{"formula": "monoclinic HfO2", "sg": "P2_1/c", "case": "magnesium dopant on a hafnium site (MgHf), spin magnetic moments of 1 and 0 μB in charge states +1 and 0, respectively", "xc": "hybrid DFT (HSE06)", "remark": "the same atoms are lower as another defect; the host also self-traps holes; such energies were too low in their lab check", "vertical hole photoionization energy of the defect in charge state +1 [eV]": 2.10}